DFT results

HISS gives a vacancy of Hf next to interstitial H in monoclinic HfO2 [P21/c] (net spin 1 μB at charge 0 and 0 μB at charge -1) (remark: the host also self-traps holes; such barriers missed their lab check, and real ones can be far lower) a Marcus-theory energy barrier to hole capture, initial charge -1 of 0.05 eV. hybrid DFT (HSE06) gives B on Si's site next to a vacancy of N in beta-Si3N4 [P63/m] (on the N site with 3 Si neighbours at a mean 1.73 Å, net spin 0 μB at charge +2 and 1 μB at charge +1) (remark: one charge is never the lowest (negative U); such barriers missed their lab check, and real ones can be far lower) an activation barrier for capture of an electron at charge +2, Marcus model of 0.52 eV, a classical h⁺ capture barrier (CCD curve crossing, q_initial = +1) of 0.02 eV and a Marcus-theory energy barrier to hole capture, initial charge +1 of 0.03 eV. DFT (r2SCAN) gives As on Si's site next to Zn on Si's site in diamond cubic Si [Fd-3m] (net spin 1 μB at charge 0 and 0 μB at charge -1) (remark: less sure for a partly filled level; depends on the cell's size; such barriers missed their lab check, and real ones can be far lower) an activation barrier for capture of an electron at charge 0, Marcus model of 2.21 eV and a Marcus-theory energy barrier to hole capture, initial charge -1 of 0.15 eV. HISS predicts that a vacancy–H defect pair (V_C–H_i) in 4H-silicon carbide (at the k site of the C sublattice, magnetization 1 μB (charge state +2) and 0 μB (charge state +1), metastable geometry in charge state +2) (remark: one charge is never the lowest (negative U); other motions may carry the capture; one vibration describes it poorly; such barriers missed their lab check, and real ones can be far lower) has an activation barrier for capture of an electron at charge +2, Marcus model of 0.84 eV. HISS gives a Ca–vacancy defect pair (Ca_Ga–V_Ga) in wurtzite gallium nitride [P63mc, No. 186] (M_tot = 2 μ_B at q = +2, M_tot = 1 μ_B at q = +1) (remark: the same atoms are lower as another defect; such barriers missed their lab check, and real ones can be far lower) an activation barrier for capture of an electron at charge +2, Marcus model of 1.79 eV, a classical h⁺ capture barrier (CCD curve crossing, q_initial = +1) of 0.00 eV and a Marcus-theory energy barrier to hole capture, initial charge +1 of 0.00 eV.